First-principles data

1. one Br atom on free-standing graphene with a divacancy whose 4 rim atoms are replaced by O: transition-state theory on r2SCAN+rVV10 (remark: not checked against measurements; bonds of the sheet break open; the atom probably desorbs more easily than it passes; rough, by a factor of ten or more; no tunnelling) log_10[k(25 °C)/s⁻¹] for crossing the sheet-penetration barrier from the site where it lands -44.9, base-10 logarithm of the rate prefactor in s⁻¹ for passing through the sheet from the landing position, T = 25 °C 11.0, log_10[k(400 °C)/s⁻¹] for crossing the sheet-penetration barrier from the site where it lands -13.7, base-10 logarithm of the rate prefactor in s⁻¹ for passing through the sheet from the landing position, T = 400 °C 11.1